Simulation summary

According to r2SCAN, Al5AsSb4 [I-4] has an elastic constant C13 of 43.31 GPa, an elastic constant C33 of 91.49 GPa, an elastic constant C44 of 44.18 GPa, a Poisson's ratio (Hill average) of 0.256, a Vickers hardness (empirical estimate) of 5.229 GPa and a longitudinal speed of sound in a polycrystal of 5.060 km/s.